First-principles data

1. CuSbF₆ (Fm3̄m, No. 225), (1 0 0) surface plane, terminated by F over CuSbF₄: r2SCAN γ_surf 0.18 J/m²
2. Sr₂AgAuO₄ (C2/m, No. 12), (0 1 0) surface plane, terminated by a half-occupied layer of Sr over O: r2SCAN γ_surf 1.24 J/m²
3. FeS₆F₂ (P1̄, No. 2), (0 1 2) surface plane, terminated by S over F: r²SCAN+rVV10 γ_surf 0.10 J/m²
4. CaYCuTe₃ (P2₁/m, No. 11), (1 0 0) surface plane, terminated by CuTe over Ca: r²SCAN+rVV10 γ_surf 0.59 J/m²
5. Y₃Cu₄Ge₄ (Immm, No. 71), (1 0 0) surface plane, terminated by Y₃Cu₄Ge₄ over Y₃Cu₄Ge₄: r2SCAN γ_surf 1.68 J/m²
6. SrCo(CO₃)₂ (P1̄, No. 2), (1 0 2̄) surface plane, terminated by O over O and SrCoC₂O₂: r²SCAN+U γ_surf 0.47 J/m²
7. Bi₂TiO₅ (Pnma, No. 62), (1 0 1) surface plane, terminated by O over Ti and 2 O: r2SCAN γ_surf 0.68 J/m²
8. La₅NiGa₂ (Pbam, No. 55), (0 1 0) surface plane, terminated by a half-occupied layer of LaNi over La: r2SCAN γ_surf 0.89 J/m²
9. KCu₂VS₄ (Ama2, No. 40), (0 1 0) surface plane, terminated by S over K: r2SCAN γ_surf 0.15 J/m²
10. MnGeO₃ (C2/c, No. 15), (0 1 0) surface plane, terminated by 2 O over Mn: r²SCAN+U γ_surf 0.80 J/m²
11. V6GeSb (Pm-3), (110) surface, ending in half a plane of GeSb over 2 V: r2SCAN γ_surf 2.39 J/m²
12. Li₃RhH₆ (Pnma, No. 62), (0 0 1) surface plane, terminated by H over a half-occupied layer of Li and 2 H: r2SCAN γ_surf 0.42 J/m²
13. Ba4Nb2O9 (P63/m), (10-14) surface, ending in 3 O over NbO2: r2SCAN γ_surf 0.65 J/m²
14. FeCo₂B (Pnma, No. 62), (1 1 0) surface plane, terminated by CoB over FeCo: r2SCAN γ_surf 2.51 J/m²
15. Ba3Ta5O15 (P4/mbm), (110) surface, ending in half a plane of Ba over O: r2SCAN γ_surf 1.29 J/m²
16. SrPtIn (Pnma, No. 62), (0 0 1) surface plane, terminated by In over Pt: r2SCAN γ_surf 0.96 J/m²
17. Pt2CuZn (I4/mmm), (112) surface, ending in Pt2CuZn over Pt2CuZn: r2SCAN γ_surf 1.61 J/m²
18. TiMo₅Si₂ (P4̄m2, No. 115), (0 0 1) surface plane, terminated by a half-occupied layer of Ti over Mo₂Si: r2SCAN γ_surf 2.76 J/m²
19. CaSi₂B₂O₈ (P1̄, No. 2), (0 0 1) surface plane, terminated by O over O and O: r2SCAN γ_surf 1.17 J/m²
20. Zr₂SnC MAX phase, (101̄0) surface plane, terminated by Sn (out of Zr₂Sn) over 2 Zr (out of Zr₂Sn) and 2 C: r2SCAN γ_surf 1.58 J/m²
21. UPtGa₅ (P4/mmm, No. 123), (1 1 2) surface plane, terminated by 2 Ga over UPtGa: r2SCAN γ_surf 1.16 J/m²
22. CuTaS₃ (Pnma, No. 62), (0 0 1) surface plane, terminated by 2 S over Ta: r2SCAN γ_surf 0.18 J/m²
23. monoclinic WO₂, (1 0 0) surface plane, terminated by O over W: r²SCAN+U γ_surf 1.56 J/m²
24. Zr4CN (Imma), (011) surface, ending in half a plane of N over 4 Zr: r2SCAN γ_surf 1.88 J/m²
25. Bi₆SeO₁₂ (R3̄, No. 148), (112̄0) surface plane, terminated by Bi over O and BiO: r2SCAN γ_surf 0.27 J/m²
26. VAu₄ (I4/m, No. 87), (1 0 1) surface plane, terminated by Au over Au and V: r2SCAN γ_surf 1.37 J/m²
27. Mo₂N (I4₁/amd, No. 141), (0 0 1) surface plane, terminated by Mo over N: r2SCAN γ_surf 1.96 J/m²
28. ZrPdSb (Pnma, No. 62), (1 0 0) surface plane, terminated by Zr over Pd: r2SCAN γ_surf 1.40 J/m²
29. Sc₂InSe (P6₃/mmc, No. 194), (0001) surface plane, terminated by a half-occupied layer of Se over Sc: r2SCAN γ_surf 1.32 J/m²
30. tetradymite-type Bi₂TeSe₂, (011̄11) surface plane, terminated by Se over Bi and Te: r²SCAN+rVV10 γ_surf 0.34 J/m²
31. Zr₃Ge (P4₂/n, No. 86), (1 1 0) surface plane, terminated by 2 Zr over ZrGe: r2SCAN γ_surf 1.71 J/m²
32. C15 EuAl₂, (1 1 0) surface plane, terminated by a half-occupied layer of Al over EuAl: r2SCAN γ_surf 1.14 J/m²